Calculated properties

* Nb1 S6 Sn2 [C2/m]: optPBE-vdW DOS near E<sub>F</sub> (about ±0.4 eV) 0.295 states/eV per atom
* CaCu4Zn4, (101) film, about 11 Å thick (on the ordered crystal's own axes), with Li for the outermost Cu: DFT (PBEsol) DOS near E<sub>F</sub> (about ±0.2 eV) 0.459 states/eV per atom
* Hf2 N2 Ti1 [C2/m], (001)-oriented surface, 22.5 Å slab: r2SCAN+SOC (remark: doubtful: it includes the strain energy of another functional's geometry) surface energy per unit area 2.46 J m⁻²
* monoclinic InVO<sub>4</sub> [C2/m], Sb-on-In substitution (Sb<sub>In</sub>) (site 1 of 2), site fraction 1/4: DFT (PBEsol) ΔE<sub>sub</sub> 1.15 eV